First-principles data

When orthorhombic SiS2 [Ibam] (-2.4% biaxial strain in the (100) plane) is calculated with MACE-MPA-0+D3(BJ) (machine-learned potential), the energy difference ΔE with respect to the unstrained lattice is 6.341 meV per atom and the average in-plane stress (tensile positive) is -1.750 GPa.
When zinc-blende GaAs [#216] (-1.5% biaxial strain parallel to (111)) is calculated with bond-order (force field), the energy difference ΔE with respect to the unstrained lattice is 5.061 meV per atom and the average in-plane stress (tensile positive) is -2.420 GPa.
When cubic BP (+3% equibiaxial strain in (001), other strain components zero) is calculated with DFT (r2SCAN), the energy difference ΔE with respect to the unstrained lattice is 26.59 meV per atom and the average in-plane stress (tensile positive) is 11.61 GPa.
We ran WC on hexagonal diamond Si [P63/mmc] (+3% biaxial strain in the (10-10) plane) and found that its energy difference ΔE with respect to the unstrained lattice is 22.81 meV per atom and its average in-plane stress (tensile positive) is 5.716 GPa.
When hexagonal ZnS (+2% biaxial strain parallel to (0001)) is calculated with PET-OMat-S+D3(BJ) (machine-learned potential), the energy difference ΔE with respect to the unstrained lattice is 6.892 meV per atom and the average in-plane stress (tensile positive) is 2.869 GPa.
When 6H-SiC [P63mc] (-1.5% uniaxial strain along [0001]) is calculated with Tersoff (force field), the energy difference ΔE with respect to the unstrained lattice is 4.026 meV per atom and the stress along the uniaxial loading direction (positive for tension) is -8.589 GPa.
We ran DFT-LDA on ordered Ge0.25Si0.75 [#115] (+4.5% [110]/[001] shear strain) and found that its energy difference ΔE with respect to the unstrained lattice is 9.508 meV per atom and its shear stress τ is 3.254 GPa.
When ordered Ga0.5Al0.5P [#115] (-2% biaxial strain parallel to (001)) is calculated with GFN1-xTB (tight binding), the energy difference ΔE with respect to the unstrained lattice is 5.988 meV per atom and the average in-plane stress (tensile positive) is -2.233 GPa.
We ran MEAM (force field) on Cu3Au-type PtCu3 (+1.5% biaxial strain parallel to (111)) and found that its energy difference ΔE with respect to the unstrained lattice is 4.306 meV per atom and its average in-plane stress (tensile positive) is 3.458 GPa.
When LiC [#71] (+0.8% biaxial strain parallel to (001)) is calculated with WC, the energy difference ΔE with respect to the unstrained lattice is 0.586 meV per atom and the average in-plane stress (tensile positive) is 1.002 GPa.
We ran DFT (PBEsol) on ordered Mg0.5Cd0.5S [#115] (+1% biaxial strain parallel to (001)) and found that its energy difference ΔE with respect to the unstrained lattice is 0.607 meV per atom and its average in-plane stress (tensile positive) is 0.460 GPa.
When C [R-3m] (-1.5% biaxial strain in the (0001) plane) is calculated with optB88-vdW, the energy difference ΔE with respect to the unstrained lattice is 15.57 meV per atom and the average in-plane stress (tensile positive) is -19.16 GPa.
We ran DFT (PBE) on α-quartz SiO2 [P3121] (-0.5% biaxial strain in the (0001) plane) and found that its energy difference ΔE with respect to the unstrained lattice is 0.217 meV per atom and its average in-plane stress (tensile positive) is -0.397 GPa.
We ran vdW-DF2 on tetragonal BaO2 (+2.4% equibiaxial strain in (001), other strain components zero) and found that its energy difference ΔE with respect to the unstrained lattice is 10.87 meV per atom and its average in-plane stress (tensile positive) is 3.744 GPa.
We ran DFT (PBEsol) on c-BN (uniaxial [110] strain of -1.5%) and found that its energy difference ΔE with respect to the unstrained lattice is 3.898 meV per atom and its stress along the uniaxial loading direction (positive for tension) is -14.17 GPa.
We ran SevenNet-0 (machine-learned potential) on antifluorite Rb2S (+1.6% biaxial strain parallel to (001)) and found that its energy difference ΔE with respect to the unstrained lattice is 1.934 meV per atom and its average in-plane stress (tensile positive) is 0.478 GPa.